amorphous HfO2 with an OH coverage of 6.7 nm⁻², lateral cell area of 1.20 nm² by HSE06//r2SCAN+rVV10 (remark: one patch of a glass that a learned potential made) → highest occupied state of the slab's upper half relative to the vacuum level -6.37 eV, local LUMO energy in the slab's upper half (vacuum level as zero) -1.06 eV